Calculated properties

formula, case, functional, remark, O–Si bond length [Å], r(O_surf–Mo_ads) [Å]
low-cristobalite SiO2 (101) facet terminated by single silanols at 4.9/nm², "surface O atom (bonded to Si, and to Mo of the adsorbate; 0.4 Å below the adsorbate-free surface's top heavy atom) beside the adsorbed product of the step O-Mo(NtBu)2(NMe2)* → O-Mo(NtBu)(NMe2)(NH)* + Me2C=CH2 (earlier: Mo(NtBu)2(NMe2)2 binds at O-H and loses NMe2 as HNMe2), coverage 0.61 per nm²", r²SCAN+rVV10, the product may have lower forms, 1.60, 1.91